crystal	symmetry	system	theory	result
ordered MgS0.8Te0.2	R-3m, No. 166	(11-20) surface plane, 7.5 Å thick layer	PBEsol	mean distance to the nearest neighbour 2.484 Å; distance between the film's outermost nuclei 6.973 Å; shortest distance between two atoms 2.419 Å
ordered Mg0.75Zn0.25F2	Cmmm, No. 65	neutral Zn-on-Mg antisite defect (Zn_Mg) (site 1 of 2), 24-atom host supercell	HSE06@PBE	calculated widest gap near the Fermi level 7.633 eV; calculated gap between filled and empty levels 7.633 eV